Simulation summary

| Crystal | Space group | System | Method | Result |
|---|---|---|---|---|
| Mg<sub>2</sub>GeSiN<sub>4</sub> | Pc, No. 7 | - | revPBE+D3(BJ) | hole mass (harmonic mean over directions) 1.663 m_e |
| Cu4SbAs | P4mm | - | PET-OMAD-S (machine-learned potential) | volume 14.8 Å³/atom |
| MnFeNi<sub>6</sub> | P4/mmm, No. 123 | [001] axis strained uniaxially by +1% | SevenNet-0 (machine-learned potential) | energy relative to the unstrained cell 0.410 meV/atom; uniaxial stress, positive in tension 1.216 GPa |
| Na<sub>3</sub>F<sub>2</sub>Cl | C2/m, No. 12 | - | DFT-r2SCAN | theoretical band gap 5.73 eV |